DFT results

formula & case & functional & remark & quadrupole coupling C_Q of ²H [MHz] & field-gradient asymmetry η \\
\hline
amorphous InGaZnO4 & H atom (of a hydroxyl; nearest O at 0.971 and 2.39 Å; its O has Zn at 2.05 Å (which has 4 O), Zn at 2.09 Å (5 O), In at 2.28 Å (6 O)) at interstitial H (charge +1; as a hydroxyl; nearest metals Zn at 2.3 Å, Zn at 2.3 Å, Zn at 2.5 Å, In at 2.6 Å and Ga at 2.9 Å) & HSE06 on r2SCAN geometries & such values missed their lab check, which had only other elements; a learned potential made the glass & 0.289 & 0.02 \\